DFT results

PET-MAD, harmonic, on a structure that the potential relaxed and DFT didn't run on Mo5Si2 (C2/c) finished: lowest optical phonon at Γ (negative if imaginary) by a learned potential = 28 cm⁻¹, highest phonon at Γ without the LO shift by a learned potential = 458 cm⁻¹, lowest phonon among the waves that double the cell (negative if imaginary) by a learned potential = 14 cm⁻¹, most imaginary phonon (negative, or 0 if there is none) by a learned potential = 0 cm⁻¹, top of the phonon spectrum by a learned potential = 458 cm⁻¹, mean phonon frequency by a learned potential = 225 cm⁻¹
HSE run on lithium gallium telluride (Pna2_1) finished: computed band gap = 2.43 eV; vs experimental value: LiGaTe2 (chalcopyrite, I-42d): band gap 2.41 eV (single crystal, 298 K)
r²SCAN+rVV10 run on Al4As2Se3 (P4_2/mcm) finished: density = 3.75 g/cm³, energy above competing phases = 27 meV/atom, cohesive energy = 4.04 eV/atom
r²SCAN run on GaTi2SiN5 (C2/m) finished: density = 4.56 g/cm³, energy above competing phases = 135 meV/atom, cohesive energy = 5.76 eV/atom
r²SCAN run on Mn5Ge3 (10-12) surface (P6_3/mcm) finished: surface energy = 1.15 J/m²
r²SCAN+rVV10 run on AgHg2InTe4 (I-4) finished: magnetic moment = 0.00 μB per atom
r²SCAN+rVV10 run on Ni2Bi (Pmma) (remark: the magnetic order is undecided) finished: magnetic moment = 0.45 μB per atom
r²SCAN+U run on CaMnAl2O6 (C2) finished: magnetic moment = 0.00 μB per atom
r²SCAN+U run on nickel diphosphate (C2/c) finished: magnetic moment = 0.00 μB per atom
r²SCAN run on LiLu2TaO6 (Pmn2_1) finished: shear modulus = 64 GPa, Young's modulus = 167 GPa
r²SCAN run on SrCuGaP2 (Imma) finished: formation energy = -0.68 eV per atom
HSE run on Cs2C2 (P-62m) finished: computed least direct gap = 4.16 eV
r²SCAN run on InThMo2N5 (P3) finished: density = 8.52 g/cm³, energy above competing phases = 129 meV/atom, cohesive energy = 5.58 eV/atom, states at Fermi level = 0.17 per eV per atom
r²SCAN+rVV10 run on scandium bismuthide (P6_3/mmc) finished: magnetic moment = 0.00 μB per atom
r²SCAN+U run on GaV2O4 (I4_1/amd) finished: formation energy = -2.37 eV per atom
r²SCAN run on La2AlWN5 (P1) finished: magnetic moment = 0.00 μB per atom
r²SCAN+rVV10 run on Pb5TiO8 (Cccm) finished: density = 8.42 g/cm³, energy above competing phases = 27 meV/atom, cohesive energy = 4.77 eV/atom
GGA-PBEsol run on LiSi2B (P4_2/nmc) finished: magnetic moment = 0.00 μB per atom
r²SCAN+rVV10 run on As5F3 (P-3) finished: volume = 23.6 Å³ per atom
r²SCAN run on Y4B (R-3m) finished: magnetic moment = 0.44 μB per atom
r²SCAN run on ReFeNi2 (P4/mmm) finished: computed band gap = 0.00 eV
r²SCAN+U run on ZnFeO2 (Pna2_1) finished: shear modulus = 21 GPa, Young's modulus = 61 GPa
r²SCAN+rVV10 run on AgCu2PO4 (P-1) finished: formation energy = -1.32 eV per atom
r²SCAN run on VMo2N4 (P2_12_12) finished: magnetic moment = 0.00 μB per atom